Mo2S3Te (Pmc21), sheet, 1 layer
functional: r2SCAN+rVV10
remark: doubtful
electron affinity (EA): 4.73 eV